At the RPBE level, Ti replacing Ni at the coincidence-site interface joining the (110) face of NiAl to the (110) face of body-centred cubic Ta (one impurity atom per 0.70 nm², near-coincidence match of 2:3 surface cells, in-plane rotation 0°, misfit accommodated by straining the tantalum 0.1% and 0.1%) (remark: the same calculation in r2SCAN missed its lab check; an idealized interface, with no sites tried inside the Ta; the conductor would break within itself first) shows a Rice-Wang embrittlement energy per solute atom, signed negative for embrittlers and positive for cohesion enhancers, solute ending up on the NiAl fracture surface of 0.10 eV.